Crystal, Space group, Method, Result
C9H11Cu2N15, P-1, HSE06, calculated least direct gap 3.13 eV
NiRbS4U, P21/m, r2SCAN, plasma frequency 0.46 eV; rms Fermi velocity 0.98 ×10⁵ m/s; resistivity times mean free path 264 ×10⁻¹⁶ Ω m²; lowest plasma frequency 0.03 eV; highest plasma frequency 0.59 eV; resistivity times mean free path along best axis 138 ×10⁻¹⁶ Ω m²